We ran r2SCAN+rVV10 on RbTe4 (P21/c) and found that its heat of formation is -0.43 eV/atom. We ran r2SCAN on monoclinic LiSrGaN$_{2}$ (C2/m) and found that its heat of formation is -0.75 eV/atom. We ran r2SCAN on tI32-BaGe$_{3}$ and found that its heat of formation is -0.33 eV/atom. We ran r2SCAN on corundum-type Ti2O3 (R-3c) and found that its heat of formation is -3.16 eV/atom. In experiments on it, the formation enthalpy is -1520.8 kJ/mol (s-A (low-temperature), 298 K). We ran r2SCAN on Ba2SrTeO6 (R-3) and found that its heat of formation is -2.56 eV/atom. We ran HSE06 on Ruddlesden-Popper strontium orthostannate (I4/mmm) and found that its heat of formation is -2.43 eV/atom. We ran r2SCAN on tetragonal MgBeSi$_{2}$As$_{4}$ (I$\bar{4}$) and found that its heat of formation is -0.31 eV/atom. When rock salt calcium telluride (Fm$\bar{3}$m) is calculated with r2SCAN, the heat of formation is -1.93 eV/atom. As measured, it has a formation enthalpy of -65 kcal/mol (NaCl type, 298 K). We ran PBEsol on orthorhombic Zr$_{5}$Ge$_{2}$As$_{2}$ (Cmce) and found that its heat of formation is -1.08 eV/atom. We ran r2SCAN+rVV10 on ScAsTe (P4/nmm) and found that its heat of formation is -1.12 eV/atom. We ran r2SCAN on cubic Hf$_{4}$BN$_{3}$ (Pm$\bar{3}$m) and found that its heat of formation is -1.67 eV/atom. We ran r2SCAN on cubic LiWRu$_{2}$ (Fm$\bar{3}$m) and found that its heat of formation is -0.06 eV/atom. When orthorhombic tin monosulfide (Pnma) is calculated with r2SCAN+rVV10, the heat of formation is -0.53 eV/atom. Measurements on it find a formation enthalpy of -100 kJ/mol (298 K). When hexagonal Ca$_{3}$(BO$_{3}$)P (P6$_{3}$/mmc) is calculated with r2SCAN, the heat of formation is -2.60 eV/atom. We ran r2SCAN on tetragonal Al$_{2}$GeTe (I$\bar{4}$2d) and found that its heat of formation is -0.27 eV/atom. We ran HSE06 on rhombohedral AlAsO$_{3}$ (aluminum arsenite) (R$\bar{3}$) and found that its heat of formation is -2.19 eV/atom. We ran r2SCAN+U on rhombohedral V$_{3}$MoO$_{6}$ (R3) and found that its heat of formation is -2.35 eV/atom. We ran r2SCAN on BaMn2Ge2 (I4/mmm) and found that its heat of formation is -0.49 eV/atom. We ran r2SCAN+rVV10 on cubic cesium potassium antimonide and found that its heat of formation is -0.59 eV/atom. We ran r2SCAN+rVV10 on monoclinic AgPdO$_{2}$ (P2/m) and found that its heat of formation is -0.47 eV/atom. We ran OFR2 on tetragonal MnFe$_{2}$Co$_{3}$ (P4/mmm) and found that its heat of formation is -0.13 eV/atom. We ran r2SCAN on orthorhombic La$_{3}$AlO$_{6}$ (Cmc2$_{1}$) and found that its heat of formation is -3.63 eV/atom. When hexagonal zinc metatitanate is calculated with HSE06, the heat of formation is -2.53 eV/atom. In experiments on it, the formation enthalpy is -309.1 kcal/mol (298 K). We ran r2SCAN on monoclinic Fe$_{6}$Ga (C2/m) and found that its heat of formation is -0.07 eV/atom.